Computed values

compound, case, functional, remark, result
clean (0001)-oriented α-Al2O3 surface, "N atom (bonded to H and 2 C, and to Al of the surface) of intact adsorbed HNEt2, adsorbed at an areal density of 0.73/nm²", r2SCAN+rVV10, -, internuclear distance of the nitrogen-hydrogen bond 1.02 angstrom; minimum bond distance r_min(N–C) 1.49 angstrom; largest bonded N–C distance 1.50 angstrom; N(adsorbate)-Al(surface) bond distance 1.97 angstrom; vertical offset Δz from the highest non-H atom of the pre-adsorption surface 2.3 angstrom
hydroxylated β-Ga2O3(010) at a terminal OH coverage of 5.8 nm⁻² and a bridging OH coverage of 5.8 nm⁻², "N atom (in C11H25HfN3; bonded to H, 2 C and Hf) of reacted HfCp(NMe2)3 (turned into C11H25HfN3 (with H2 from the slab, on O)), adsorbed at an areal density of 0.73/nm²", r2SCAN+rVV10, other products may be lower, internuclear distance of the nitrogen-hydrogen bond 1.02 angstrom; internuclear distance of the nitrogen-carbon bond 1.47 angstrom; internuclear distance of the nitrogen-hafnium bond 2.43 angstrom; vertical offset Δz from the highest non-H atom of the pre-adsorption surface 2.1 angstrom
amorphous HfO2 bearing 6.7 fluorine atoms per square nanometer, "N atom (bonded to H and 2 C, and to Hf of the surface; donating an H bond to F) of intact adsorbed HNMe2, adsorbed at an areal density of 0.84/nm²", r2SCAN+rVV10, "one small patch, and a learned potential made the glass; the surface is metastable, as it has a lower form; a bond of the surface opens", internuclear distance of the nitrogen-hydrogen bond 1.02 angstrom; internuclear distance of the nitrogen-carbon bond 1.48 angstrom; N(adsorbate)-Hf(surface) bond distance 2.36 angstrom; H···F distance of the donated hydrogen bond 2.08 angstrom; vertical offset Δz from the highest non-H atom of the pre-adsorption surface -0.4 angstrom